DFT results

tetragonal Sc4Ag3Sn [P4/mmm] by r2SCAN meta-GGA => maximum ρλ over the transport axes 18.8 ×10⁻¹⁶ Ω m²
FrZn3F9 [P6/mmm] by r2SCAN meta-GGA => maximum ρλ over the transport axes 28.0 ×10⁻¹⁶ Ω m²
tetragonal RhPd2In4 [I4/mmm] by r2SCAN meta-GGA => maximum ρλ over the transport axes 10.8 ×10⁻¹⁶ Ω m²
hexagonal Y4C2TeSe [P-6m2] by r2SCAN meta-GGA => maximum ρλ over the transport axes 283 ×10⁻¹⁶ Ω m²
FeNi15Ge4 [P4/mmm] by r2SCAN meta-GGA => maximum ρλ over the transport axes 57.0 ×10⁻¹⁶ Ω m², transport spin polarisation 55 %
rhombohedral Ta7Mo [R-3m] by r2SCAN meta-GGA => maximum ρλ over the transport axes 7.49 ×10⁻¹⁶ Ω m²
tetragonal Mo2Ga [I4/mmm] by r2SCAN meta-GGA => maximum ρλ over the transport axes 9.83 ×10⁻¹⁶ Ω m²
tetragonal La2RhPt3Ga4 [P-4m2] by r2SCAN meta-GGA => maximum ρλ over the transport axes 30.5 ×10⁻¹⁶ Ω m²
tetragonal Y2ScCu3 [P4/mmm] by r2SCAN meta-GGA => maximum ρλ over the transport axes 15.4 ×10⁻¹⁶ Ω m²
orthorhombic SrAgZn2Sn [Imm2] by r2SCAN meta-GGA => maximum ρλ over the transport axes 17.1 ×10⁻¹⁶ Ω m²
orthorhombic Mo3Mn3B8 [Pmm2] by r2SCAN meta-GGA => maximum ρλ over the transport axes 78.8 ×10⁻¹⁶ Ω m²
orthorhombic HfPd [Cmcm] by r2SCAN meta-GGA => maximum ρλ over the transport axes 18.8 ×10⁻¹⁶ Ω m²
monoclinic Ba2Ga5Sn3 [C2/c] by r2SCAN meta-GGA => maximum ρλ over the transport axes 86.3 ×10⁻¹⁶ Ω m²
orthorhombic Ba3AsBr2 [Immm] by r²SCAN+rVV10 => maximum ρλ over the transport axes 37.7 ×10⁻¹⁶ Ω m²
monoclinic La4AsPSe2 [P2/m] by r²SCAN+rVV10 => maximum ρλ over the transport axes 22.9 ×10⁻¹⁶ Ω m²
hexagonal Rh7B3 [P63mc] by r2SCAN meta-GGA => maximum ρλ over the transport axes 15.6 ×10⁻¹⁶ Ω m²